Calculated properties

At the PBEsol level, ordered Ta<sub>0.5</sub>Nb<sub>0.5</sub>B<sub>2</sub> in Pmma, #51 (superlattice with 2/2 periodicity) shows an incompressibility of 311 GPa.
According to PET-OMAD-S (machine-learned potential), ordered Mg<sub>0.5</sub>Cd<sub>0.5</sub>SiSb<sub>2</sub> in I-4, #82 has an incompressibility of 47 GPa.
At the PET-MAD-S 1.6 (machine-learned potential) level, Ti4N3 in R-3m (remark: doubtful: the cell is unstable against strain in DFT) shows an incompressibility of 209 GPa.
At the MACE-MPA-0 (machine-learned potential) level, Sc2VC2 in C2/c shows an incompressibility of 136 GPa.
According to PBEsol, ordered In<sub>0.4</sub>Ga<sub>0.6</sub>P<sub>0.6</sub>As<sub>0.4</sub> in R3m, #160 has an incompressibility of 70 GPa.
At the PBEsol level, ordered Cs<sub>0.25</sub>Rb<sub>0.75</sub>Cl<sub>2</sub> in Cm, #8 shows an incompressibility of 13 GPa.
At the MACE-MPA-0 (machine-learned potential) level, CaScCu<sub>2</sub>Ge<sub>2</sub> in P-3m1, #164 shows an incompressibility of 67 GPa.
At the HISS level, Pd2InGa in P4/mmm shows an incompressibility of 145 GPa.
At the PET-OMat-S (machine-learned potential) level, AgHg<sub>2</sub>InSeS<sub>3</sub> in Cm, #8 shows an incompressibility of 45 GPa.
According to MACE-MPA-0 (machine-learned potential), HfFe4Au in F-43m has an incompressibility of 176 GPa.
According to rVV10, Mo<sub>2</sub>Sn<sub>2</sub>PtS<sub>10</sub> in P-3m1, #164 has an incompressibility of 45 GPa.
At the PBEsol level, AgNi<sub>2</sub>In in P6<sub>3</sub>/mmc, #194 shows an incompressibility of 139 GPa.
According to PBEsol, Zr<sub>2</sub>VWCo<sub>2</sub>Si<sub>4</sub> in C222, #21 has an incompressibility of 182 GPa.
At the EAM (force field) level, Mo3Ni2 in C2/m shows an incompressibility of 157 GPa.
According to HSE12s, BaAg<sub>2</sub>SiSe<sub>2</sub>Te<sub>2</sub> in C2, #5 (remark: doubtful) has an incompressibility of 35 GPa.
According to Stillinger-Weber (force field), HgCd5S3Se3 in P3m1 has an incompressibility of 58 GPa.